- Si: silicon with 1 B and 1 Sb added, and 4 Si removed, structure cb9e39: PBEsol energy from the start -1.48 eV